Simulation summary

## amorphous SiO2 with 4.1 OH per nm², reaction [C2H3O2]* + TiCl4 → Cl* + [C2H3O2]TiCl3 at a full inhibitor layer of acetic acid (bound by AcOH + OH* → C2H3O2* + H2O; 3.4 per nm²), less one molecule per cell,, 1.45 nm² cell, gas at 10 Pa
transition-state theory on ωB97M-V//r²SCAN+rVV10 results
remark: not checked against measurements; an unconfirmed saddle; one patch of a glass that a learned potential made; the slab has a lower form; with estimated vibrations
lg(r_net / s⁻¹) per site, competing pathways excluded, T = 150 °C: -6.1
lg(r_net / s⁻¹) per site, competing pathways excluded, T = 250 °C: -4.9
lg(r_net / s⁻¹) per site, competing pathways excluded, T = 350 °C: -4.1

## amorphous InGaZnO_x (In/Ga/Zn molar ratio 5/1/3), In atom (neighbours O at 2.14, 2.15, 2.15, 2.15, 2.18 and 2.46 Å; nearest metal In at 3.23 Å; 3.75 Å from the defect) at interstitial H (charge 0; as H on metal; nearest metals Zn at 1.7 Å, In at 2.7 Å, In at 2.9 Å, Zn at 2.9 Å and In at 3.5 Å)
LAK on r²SCAN geometries results
remark: a learned potential made the glass; the structure isn't a minimum in HSE06; this form is never the stable one in HSE06
local s spin magnetization inside the PAW sphere: -0.001 electrons
α minus β p-electron population in the atom's PAW sphere: -0.001 electrons
on-site d spin population (PAW sphere): 0.001 electrons

## Pt-Al compound Pt2Al3 in P-3m1, trigonal, vacancy-mediated Pt self-diffusion jump, 4.23 Å hop along (0.33, 0.67, 0.67) in fractional coordinates
RPBE + a wind-force scattering model results
remark: the same calculation in r2SCAN missed its lab check; its sign is often wrong in transition metals; the jump passes through an intermediate minimum
K (= Z*_w·ρ, j ∥ jump direction, negative along the electron flow): -328 micro-ohm cm

## InGaZnO4 (amorphous), Ga atom (bonded to 4 O; 3.98 Å from the defect) at interstitial H (charge -1; as H on metal; nearest metals Zn at 1.7 Å, Ga at 1.7 Å, Ga at 3.1 Å, In at 3.4 Å and In at 3.4 Å)
r2SCAN meta-GGA results
remark: such values missed their lab check; a learned potential made the glass; usually not the lowest form at this charge; includes a lasting rearrangement of the glass
quadrupole interaction constant C_Q of the ⁷¹Ga nucleus: 11.4 MHz
EFG asymmetry parameter η: 0.73

## the gas-phase dissociation Se(CF3)Cl → SeCl + CF3
r²SCAN-D4//ωB97X-D3(BJ) results
remark: not checked against measurements
BDE(0 K): 2.37 eV

## monoclinic gallium sesquioxide, nearest-neighbor C_O–C_O pair, -1 charge state, total spin 1/2, 3-fold coordinated O site (mean O–Ga distance 1.87 Å) and 3-fold coordinated O site (mean O–Ga distance 1.87 Å), approximate point group C_2h
HSE06 hybrid DFT results
sum of C atomic spin populations: 0.57 electrons
sum of Ga atomic spin populations: 0.28 electrons
sum of O atomic spin populations: 0.15 electrons

## the aqueous equilibrium [Zn(H2O)6]²⁺ + C2H3N3 ⇌ [Zn(C2H3N3)(H2O)5]²⁺ + H2O, ligand, in any protonation state: 1,2,3-triazole
r²SCAN-D4/SMD//B3LYP-D4 with no outer waters results
remark: the same calculation in ωB97M-V/SMD missed its lab check; the method's mean absolute error on like measurements is 8.8 log units
log10 of the complex formation constant at 25 °C: 0.1

## amorphous InGaZnO_x (In/Ga/Zn molar ratio 2/3/1), O vacancy holding one H (charge 0; as H on metal; the missing O was bonded to 1 In and 2 Ga; nearest metals Ga at 1.9 Å, In at 1.9 Å, Ga at 2.1 Å, Ga at 3.1 Å and Ga at 3.6 Å)
HSE06 hybrid DFT results
remark: not checked against measurements; a learned potential made the glass
ΔE vs. the mean of the q+1 and q−1 charge states (state q never stable if ΔE > 0): 1.01 eV

## gaseous LaCp, name: (cyclopentadienyl)lanthanum
ωB97M-V without VV10//ωB97X-D3(BJ) results
remark: not checked against measurements; a ground state's spin is unsure; spin-contaminated
isotropic static electronic polarizability: 36.7 Å³

## amorphous Si3N4 with 4.3 NH2 and 4.3 NH per nm², reaction N-H* + Ru(dmpd)2 → N-Ru(dmpd)* + Hdmpd (Ru(dmpd)2 = bis(2,4-dimethylpentadienyl)ruthenium) at a full inhibitor layer of acetic acid (bound by AcOH + NH2* → C2H3O2* + NH3; 4.3 per nm²), 1.16 nm² cell
r²SCAN+rVV10 results
remark: not checked against measurements; a spectator ligand has slipped on or left its metal; its edge-sharing tetrahedra may be unusually reactive; one patch of a glass that a learned potential made; the slab has a lower form
energy change of reaction from isolated reactants to adsorbed products: 2.16 eV

## MoSi2 (moly disilicide) in I4/mmm, tetragonal, random vacancies on the Mo sublattice, concentration 17% on the molybdenum sublattice, 5.8 per 100 sites overall, frozen ions, orientationally averaged
LDA + Kubo-Greenwood on PBEsol geometries results
remark: not checked against measurements; the cells have too few levels near the Fermi level for a sure extrapolation; the true value may be far higher, owing to localization; it may even be an insulator; the host has few or slow carriers, so it may be off severalfold
residual electrical resistivity: 1240 micro-ohm cm
residual electrical resistivity normalized by defect concentration: 210 μΩ cm per % of sites

## F on O's site in amorphous In-Ga-Zn oxide (In:Ga:Zn = 2:2:1), at an O site originally bonded to Ga at 1.88 Å, Ga at 1.93 Å, In at 2.13 Å, Fermi level at the conduction band minimum, against ½F2 and ½O2
DD-PBE0 results
remark: a learned potential made the glass; not checked against measurements; one site in one model
E_f (q = +1): -0.08 eV
E_f (q = -1): 0.37 eV

## vapor-phase elimination of atomic H from GeH4 to give GeH3
PBE0-D3(BJ)//ωB97X-D3(BJ) results
remark: not checked against measurements
BDE(0 K): 3.46 eV

## thermal ALD of rhodium on Rh(111) with RhH(CO)4 as the precursor, followed by CH3CH2I and then H2, doses: 10 Pa for 2 s then 100 Pa for 10 s then 100 Pa for 10 s, with 5 s purges
a mean-field microkinetic model on r²SCAN+rVV10//rev-vdW-DF2 (worse than guessing on published processes) results
remark: this model missed its lab check; the model has no sink for the precursor's carbon, so any that stays limits growth; the slab's lower magnetic state isn't used; unlimited, CVD-like growth from an endless supply of gas, with solid C favoured
net GPC (Rh, 200 °C): 640 atoms/nm²
net GPC (Rh, 300 °C): 73000 atoms/nm²

## reactant complex of the gas-phase abstraction Ir(MeCp)(chd) + H → Ir(cyclo[C(CH2)CHCHCHCH])(chd) + H2, doublet; chd: 1,3-cyclohexadiene
ωB97M-V//ωB97X-D3(BJ) results
remark: not checked against measurements
enthalpy relative to the separated reactants at 298 K: 3.7 kJ mol⁻¹

## wurtzite GaN with Nd on 8.33% of the cation sites, stress-free, one quasi-random Ga44Nd4N48 cell, uniform polarization reversal through the layered hexagonal structure
DFT (PBEsol) results
remark: not checked against measurements
ferroelectric switching energy barrier: 403.7 meV per formula unit
energy of the switched state relative to the initial state, with the dopant sites unchanged: 0.8 meV per formula unit
P_s along c (ΔP/2): 126.3 μC/cm2

## a-GaZnO (Ga:Zn = 1:5), Zn atom (bonded to 4 O; to 3 O without the defect; 3.24 Å from the defect) at an O vacancy holding one H (charge +1; as H on metal; the missing O was bonded to 4 Zn; nearest metals Zn at 1.7 Å, Zn at 2.1 Å, Zn at 2.8 Å, Zn at 3.2 Å and Zn at 3.6 Å)
HSE06 on r²SCAN geometries results
remark: such values missed their lab check; a learned potential made the glass; includes a lasting rearrangement of the glass
⁶⁷Zn quadrupole coupling C_Q (eQV_zz/h): -34.7 MHz

## TiSi2 (titanium disilicide) in Fddd, orthorhombic, point defect La_Si
PBEsol on r²SCAN geometries results
remark: not checked against measurements; may not be converged with the cell's size
dissolution energy of La with elemental bulk La and Si as reference states: 3.22 eV

## the reaction CH3CH2CH2C* → CH3CH2CHC* + H* on N/Ti-terminated TiN(100)
harmonic transition-state theory on rev-vdW-DF2 results
remark: this method missed its lab check on barriers
log10 of the rate constant of the forward reaction in s⁻¹ at 200 °C: 3.8
log10 of the rate constant of the forward reaction in s⁻¹ at 300 °C: 5.4
log10 of the rate constant of the forward reaction in s⁻¹ at 400 °C: 6.5
log10 of the backward rate constant in site⁻¹ s⁻¹ at 300 °C and unit coverages: 8.6

## anatase TiO2 in I41/amd, vacancy of O next to a vacancy of Ti, charge -1, spin 1/2, about Cs symmetry, nucleus: O with 2 Ti at 1.98 Å, with the most spin
r²SCAN on HSE06 geometries results
remark: this charge is never the stable one
C_Q(¹⁷O): -14.1 MHz
net unpaired spin inside the atomic Voronoi polyhedron: 0.845 electrons

## solid Zr(C6H8B)(C7H7) (C6H8B has SMILES CB1C=C[CH-]C=C1, C7H7 has SMILES C1=CC=C[CH-]C=C1), molecular crystal, space group Pbca, Z = 8
rev-vdW-DF2 results
ρ: 1.656 g/cm3
smallest unit cell dimension: 8.116 Å
median of the three unit-cell edge lengths: 12.345 Å
maximum cell length: 21.888 Å

## WOCl4 adsorbed on the hydroxylated (0001) surface of α-Al2O3, with 15.3 bridging OH groups per nm², adsorbed as the whole molecule, 0.73 per square nanometre
ωB97M-V//r²SCAN+rVV10 results
remark: not checked against measurements; a bond of the surface opens
ΔE_ads (negative means binding): -1.07 eV

## HfZrO4 (hafnium zirconate) in Pc, monoclinic, point defect N_O, polar orthorhombic phase, Hf and Zr in alternate (001) planes, charge +3, on the O site with 2 Zr at 2.04 to 2.16 Å and 1 Hf at 2.13 Å, atom: N with 2 O at 1.45 to 1.46 Å, 1 Zr at 2.18 Å and 2 Hf at 2.19 to 2.78 Å, part of the defect
HSE06 ΔSCF on r²SCAN geometries results
remark: such values missed their lab check
N 1s XPS chemical shift vs. N on the O site (q = -1): 6.40 eV

## otherwise clean 2×1-reconstructed Si(001) under an in-plane strain of +1.5%, reaction PH2* → PH* + H* (decomposition of an adsorbed fragment; the group's H moves to a surface Si atom that is two bonds from its site, and its P atom bonds to a surface Si atom that is bonded to its site) at the two atoms of one dimer (Si-PH2 and Si-H), surface supercell of 2.44 nm²
HSE06-D3(BJ)//r²SCAN+rVV10 results
remark: not checked against measurements; a bare dimer is flat rather than buckled in some state; on this stretched face a flat dimer may be lower
reaction energy ΔE: -0.20 eV
reaction energy to the product, at the best site found: -0.54 eV

## La–Gd co-doped polar o-phase HfO2 (Pca2_1) with La on 3.12% and Gd on 3.12% of cation sites, compensated by vacancies on 1.56% of O sites, stress-free boundary conditions, one quasirandom Hf30LaGdO63 simulation cell, whole-cell polarization switching that swaps polar and spacer layers
r²SCAN+rVV10 results
remark: not checked against measurements
energy of the switched state relative to the initial state, with the dopant sites unchanged: 19.1 meV per formula unit
P_s along c (ΔP/2): 48.4 μC/cm2

## isolated system of one neutral phosphorus atom and one neutral iridium atom, lowest-lying state found, unrestricted orbitals
scalar-relativistic r²SCAN results
number of spin-up minus spin-down electrons with the atoms 0.25 Å apart: 2
number of spin-up minus spin-down electrons with the atoms 0.3 Å apart: 2
number of spin-up minus spin-down electrons with the atoms 0.35 Å apart: 2
number of spin-up minus spin-down electrons with the atoms 0.4 Å apart: 2
number of spin-up minus spin-down electrons with the atoms 0.45 Å apart: 2
number of spin-up minus spin-down electrons with the atoms 0.5 Å apart: 2

## amorphous In-Ga-Zn oxide (In:Ga:Zn = 1:3:6), O atom (bonded to 1 Ga and 2 Zn at 1.85 to 1.94 Å) (the higher in coupling of 2 such), defect-free, quenched sample 3
LAK on r²SCAN geometries results
remark: such values missed their lab check; a learned potential made the glass
¹⁷O quadrupolar coupling constant C_Q: 5.47 MHz

## single Ru atom on a pristine graphene monolayer without a substrate, as adsorbed
r²SCAN+rVV10 results
remark: this method missed its lab check
distance from the sheet's mid-plane: 1.73 Å

## adsorbate-free (111) surface of CoSi2 with Si/Co/Si as its top three atomic layers, surface Si atom (bonded to 3 Co and 2 Si, and to O of the adsorbate; level with the adsorbate-free surface's top heavy atom) beside intact adsorbed acetylacetone (enol), adsorbed at a surface density of 0.91 × 10¹⁴ per cm²
r²SCAN+rVV10 results
smallest bond length d(Si–Co): 2.27 Å
max. Si-Co bond distance: 2.29 Å
shortest Si–Si bond length: 2.54 Å
longest Si–Si bond length: 2.58 Å
length of the Si-O bond to the adsorbed species: 1.70 Å

## formation of In(SiCl2F)F2 from InF3 and SiCl2 via gas-phase insertion
PW6B95-D3(BJ)//ωB97X-D3(BJ) results
ΔH of reaction at 298 K: -279.0 kJ mol⁻¹

## Si2Cl6 on hydroxylated rutile SnO2(110) (4.7 terminal OH, 4.7 bridging OH per nm²), adsorbed as the whole molecule, 0.78 per square nanometre
RPBE-D3//r²SCAN+rVV10 results
remark: not checked against measurements; depends on the slab's thickness; at best metastable, as a reacted form is lower in r2SCAN+rVV10
ΔE_ads (negative means binding): -0.51 eV

## the first intermediate in the aqueous oxidation of the Si-Ge bond of Si(OH)3-GeH3 (a cluster model of SiGe) by peracetic acid, 3 further explicit waters, etchant at 1 mol/L, multistep oxidation; at this point: adduct
ωB97M-V/SMD//B3LYP-D4 results
Si-Ge Wiberg bond order (bond to the leaving group): 0.80
central Si atomic charge (IAO): 1.56 e
leaving Ge atom charge (IAO): 0.11 e